{"formula": "indium monoselenide", "case": "2D form, uniaxially strained by +4% along a shortest lattice vector, transverse dimensions unchanged", "xc": "LDA (VWN)", "calculated smallest direct gap [eV]": 1.689}
{"formula": "tetragonal Tl2201", "case": "uniaxial strain ∥ [001]: -1%", "xc": "PET-OMAD-S (machine-learned potential)", "energy relative to the unstrained cell [meV/atom]": 0.440, "uniaxial stress, positive in tension [GPa]": -0.905}
{"formula": "ordered InSb0.75P0.25", "sg": "No. 215", "xc": "r2SCAN+D3(BJ)", "remark": "doubtful: it includes the strain energy of another functional's geometry", "formation energy [eV/atom]": -0.21}
{"formula": "lanthanum vanadite", "sg": "No. 221", "experiment": "LaVO3 (perovskite, Pnma): optical gap = 1.0 eV (approximate value)", "xc": "AM05", "calculated band gap [eV]": 0.00}